Within r2SCAN+rVV10, La3Nd2Sn4 [P2_1/c] is found to have a volume of 32 Å³/atom.